Computed values

An O atom (bonded to 1 H at 0.97 Å, 1 Zn at 2.11 Å and 2 In at 2.20 to 2.42 Å; bonded to the added H; 2.0 Å into the amorphous InGaZnO4 from the interface) at an O vacancy with added H and F (charge +2; 2.9 Å into the amorphous InGaZnO4 from the interface) in a stack of a-SiO₂ on a-InGaZnO₄ was studied in HSE06 (remark: one small model of the interface; includes a wider rearrangement of the stack), where its net charge on O from ground-state IAO population analysis equals -0.88 e.

The reaction O-H* + O-In(NMe2)2* → (O)2In(NMe2)* + HNMe2 (later ligand exchange; following O-H* + In(NMe2)3 → O-In(NMe2)2* + HNMe2; the grafted In is bonded to two O of the surface) on bixbyite In₂O₃(111) with a bridging hydroxyl coverage of 3.4 OH/nm² (1.78 nm² cell) was studied in r2SCAN+rVV10 (remark: this method missed its lab check on barriers), where its forward activation energy equals 0.06 eV and its reverse reaction barrier relative to the adsorbed product state equals 0.06 eV.

Within r2SCAN with semicore states, an O atom (bonded to 2 Ga and 1 Zn at 1.84 to 2.02 Å) in a-InGaZnO (In:Ga:Zn = 1:2:1) (defect-free, quenched sample 6) (remark: such values missed their lab check; a learned potential made the glass) is found to have a ¹⁷O quadrupole coupling C_Q (eQV_zz/h) of 4.17 MHz.

Within GGA-PBEsol, Al diffusion along the Σ5 (210)[001] symmetric tilt grain boundary in fcc Ir (remark: the same calculation in r2SCAN missed its lab check) is found to have a relative energy of substitutional Al, referenced to the most stable Al state there of 0.00 eV, an energy of the Al_Ir–V_Ir pair relative to the most stable Al state there of 1.42 eV and a ΔE_int for Al (interstitial or interstitialcy, relative to the most stable Al state there) of 1.03 eV.

Within HSE06+D3(BJ), near-interface V_O, amorphous HfO₂ on 1L WSe₂ (2.5 Å into the amorphous HfO2 from interface 1, at a site bonded to 3 Hf) (remark: one site in one model; one charge is only metastable; the defect moves or rebonds away from this site; a lower structure may be missing; this method missed its lab check) is found to have a (+2/0) charge transition level above the VBM of amorphous HfO₂ of 4.27 eV and a trap level (+2/0) below EC of a-HfO₂ of 1.29 eV.

The band of the O-H stretch of weakly hydrogen-bonded OH bonded to Ga (the lower in wavenumber of 2 such; 5 modes per cell) on GaN(0001), with OH on three in four of the top Ga atoms and H2O on the rest (1.0 nm² cell) was studied in r2SCAN+rVV10 (remark: not checked against measurements; the slab has an unscreened polarization field), where its IIR per cell (E ⊥ surface) equals 33 km/mol.

Within ωB97M-V/C-PCM//B3LYP-D4, Sc–N bond cleavage in ScF₂(H₂O)-NHSc(OH)₂(H₂O) (a cluster model of ScN) by HF together with H₃O⁺ in aqueous solution (3 further explicit waters, etchant at 1 mol/L, its parts already together, a path on which the metal first binds the new group) (remark: this method missed its lab check; the metal has fewer neighbors than in many solids, so may react far more easily than its film; the metal may hold too few waters; ωB97M-V's barriers on metals are below measured ones; forms with a further bridge, which can be much lower, were left out) is found to have a Gibbs free energy of activation ΔG‡ at 25 °C for the greatest climb from the reactants or any previously reached minimum of 58.6 kJ mol⁻¹ and a decadic logarithm of the Eyring–Polanyi rate per bond in s⁻¹ at 25 °C with the pre-formed etchant complex at 1 mol dm⁻³ of 2.5.

An O atom (of a hydroxyl; neighbours Zn at 2.00 Å (which has 5 O), Zn at 2.05 Å (4 O), In at 2.21 Å (5 O); H at 1.001 Å; 1.0 Å from the defect) at interstitial H (charge +1; as a hydroxyl; nearest metals Zn at 2.4 Å, Zn at 2.4 Å, In at 2.5 Å, Ga at 2.6 Å and Ga at 2.9 Å) in a-InGaZnO₄ (cooling rate 3 K/ps) (1 eV broadening, energy scale calibrated to ZnO's measured peak) was studied in LAK with a full core hole on r2SCAN geometries (remark: not checked against measurements; a learned potential made the glass; includes a lasting rearrangement of the glass), where its cross section at the 1st of 2 maxima in the O K-edge NEXAFS spectrum equals 1.73 Mb and its peak absorption cross section at the oxygen K edge (2nd peak out of 2) equals 0.37 Mb.